## Sr2IrO4 (I4/mmm), (101) surface, ending in half a plane of O over Sr
r²SCAN results
outward relaxation of surface O atoms relative to the slab center: -0.09 Å